Calculated properties

rhombohedral Li2TaNbO6 (space group R3), neutral niobium vacancy (V_{Nb}), vs. pure elements, 40 atoms/cell by MACE-MPA-0 (machine-learned potential) -> formation energy 13.90 eV
orthorhombic TaW3Se8 (space group Pmm2), neutral tungsten vacancy (V_{W}) (site 3 of 3), vs. pure elements, 24 atoms/cell by PET-OMAD-S (machine-learned potential) (remark: doubtful: it includes the strain energy of another functional's geometry) -> formation energy 4.04 eV
orthorhombic dinickel silicide, neutral nickel-on-silicon antisite (Ni_{Si}), supercell of 24 atoms, under silicon-rich conditions by optB88-vdW -> formation energy 2.04 eV
KSnAs (space group P63mc), neutral Li interstitial, 24-atom cell, from the pure elements by r2SCAN+rVV10 (remark: doubtful: it includes the strain energy of another functional's geometry) -> formation energy 0.54 eV
cubic zinc rhodium oxide (space group Fd-3m), neutral rhodium vacancy (V_{Rh}), vs. pure elements, 56 atoms/cell by RPBE (remark: doubtful: it includes the strain energy of another functional's geometry) -> formation energy 0.51 eV
FeOCl-type hafnium nitride chloride, neutral chlorine vacancy (V_{Cl}), vs. pure elements, 24 atoms/cell by DFT-LDA (remark: doubtful: it includes the strain energy of another functional's geometry) -> formation energy 5.19 eV
triclinic InGa3GeO8 (space group P1), neutral oxygen self-interstitial (O_{i}), vs. pure elements, 26 atoms/cell by LAK (remark: doubtful: it includes the strain energy of another functional's geometry) -> formation energy 1.72 eV
monoclinic SiGe (space group P21/m), neutral germanium vacancy (V_{Ge}) (next to 3 Ge and 1 Si), in-plane biaxial strain of +2%, (001) orientation (pseudocubic {110}), 64-atom simulation cell, Ge-rich growth conditions by r²SCAN (remark: doubtful: it includes the strain energy of another functional's geometry) -> formation energy 3.61 eV
WGeSi (space group I4mm), neutral Si-on-Ge antisite, 27-atom cell, from the pure elements by GGA-PBEsol (remark: doubtful: it includes the strain energy of another functional's geometry) -> formation energy -0.54 eV
C49 hafnium disilicide, neutral silicon vacancy (V_{Si}) (next to 4 Hf and 4 Si), supercell of 30 atoms, under hafnium-rich conditions by GGA-PBEsol -> formation energy 0.76 eV
rhombohedral GeSi4 (space group R3m), neutral silicon vacancy (V_{Si}) (site 7 of 8), supercell of 30 atoms, under germanium-rich conditions by MACE-MPA-0 (machine-learned potential) -> formation energy 2.72 eV
tetragonal Ti2CuAl (space group P4/mmm), neutral copper-on-aluminum antisite (Cu_{Al}), vs. pure elements, 32 atoms/cell by r²SCAN (remark: doubtful: it includes the strain energy of another functional's geometry) -> formation energy 0.84 eV
trigonal Zn6SSe3Te2 (space group P3m1), neutral tellurium vacancy (V_{Te}) (site 2 of 2), vs. pure elements, 36 atoms/cell by vdW-DF-cx (remark: doubtful: it includes the strain energy of another functional's geometry) -> formation energy 3.41 eV
triclinic Mg5Zn3O8 (space group P-1), neutral oxygen vacancy (V_{O}) (site 3 of 4), vs. pure elements, 32 atoms/cell by SevenNet-0 (machine-learned potential) -> formation energy 5.27 eV
monoclinic MnNiP2S6 (space group C2), neutral sulfur vacancy (V_{S}) (site 2 of 3), vs. pure elements, 30 atoms/cell by PET-OMat-S (machine-learned potential) (remark: doubtful: it includes the strain energy of another functional's geometry) -> formation energy 0.67 eV
tetragonal TiTaRu2 (space group P4/mmm), neutral titanium-on-tantalum antisite (Ti_{Ta}), vs. pure elements, 32 atoms/cell by r²SCAN (remark: doubtful: it includes the strain energy of another functional's geometry) -> formation energy -1.10 eV
Ge6TeSe5 (space group Cm), neutral Ge vacancy (site 3 of 4), 36-atom cell, from the pure elements by GGA-PBEsol -> formation energy 0.68 eV
monoclinic Ge2Si3C3Sn2 (space group Cm), neutral tin vacancy (V_{Sn}) (4-fold site), vs. pure elements, 30 atoms/cell by GGA-PBEsol -> formation energy 5.47 eV
rhombohedral In2SeS (space group R3m), neutral indium self-interstitial (In_{i}), vs. pure elements, 28 atoms/cell by PET-OMat-S+D3(BJ) (machine-learned potential) -> formation energy 1.57 eV
tetragonal AgCuIn4 (space group I422), neutral copper-on-indium antisite (Cu_{In}), vs. pure elements, 24 atoms/cell by GGA-PBEsol -> formation energy 0.79 eV
beta-silicon nitride (space group P63/m), neutral lithium interstitial (Li_{i}), supercell of 42 atoms, under silicon-rich conditions by PET-OMat-S+D3(BJ) (machine-learned potential) -> formation energy -0.63 eV
Sb4Se3Te3 (space group P1), neutral Sb vacancy (site 2 of 4), 30-atom cell, from the pure elements by r2SCAN+D4 (remark: doubtful: it includes the strain energy of another functional's geometry) -> formation energy 1.44 eV
monoclinic InGaSb2 (space group Cm), neutral antimony-on-indium antisite (Sb_{In}), vs. pure elements, 36 atoms/cell by GGA-PBE (remark: doubtful: it includes the strain energy of another functional's geometry) -> formation energy 0.45 eV
MgZnO2 (space group P3m1), neutral Zn vacancy, 36-atom cell, from the pure elements by PET-OMat-S+D3(BJ) (machine-learned potential) -> formation energy 5.81 eV